Calculated properties

## orthorhombic CoPt3O6 (No. 65)
hybrid DFT (HSE06) results
volume: 11.0 Å³/atom

## tetragonal Sr3Ni2Cu4P6 (No. 139)
DFT (r2SCAN) results
volume: 17.0 Å³/atom

## triclinic Li24Mn7Cr5O36 (No. 1)
r2SCAN+U results
volume: 8.3 Å³/atom

## rhombohedral ordered ZnSe0.5S0.5 (No. 160)
DFT (r2SCAN) results
volume: 21.1 Å³/atom

## monoclinic CaV3O8 (No. 8)
DFT (r2SCAN) results
volume: 12.9 Å³/atom

## tetragonal Mn2ZnGa (No. 139)
DFT (r2SCAN) results
volume: 14.1 Å³/atom

## tetragonal FeIrO4 (No. 109)
DFT (r2SCAN) results
volume: 10.3 Å³/atom

## tetragonal Ca8Bi4H2O (No. 139)
r2SCAN+rVV10 results
volume: 24.7 Å³/atom